* CaPdIn5 (P4/mmm), neutral In vacancy (12-fold site), 28-atom cell, from the pure elements: DFT-PBEsol ΔEf 1.04 eV
* HfPd6Zn5 (Cmmm, #65), neutral Hf antisite on the Zn site (site 1 of 3), 36-atom simulation cell, with respect to the elemental phases: DFT-HSE06 (remark: doubtful: it includes the strain energy of another functional's geometry) ΔEf 0.60 eV
* Ge5Si (P2_1, #4), neutral Ge vacancy defect (site 4 of 5), supercell size: 24 atoms, chemical potential limit: Si-rich: MACE-MPA-0 (machine-learned potential) ΔEf 2.03 eV
* CdTiTeO6 (P312, #149), neutral O self-interstitial, 27-atom simulation cell, with respect to the elemental phases: DFT-r2SCAN ΔEf 1.93 eV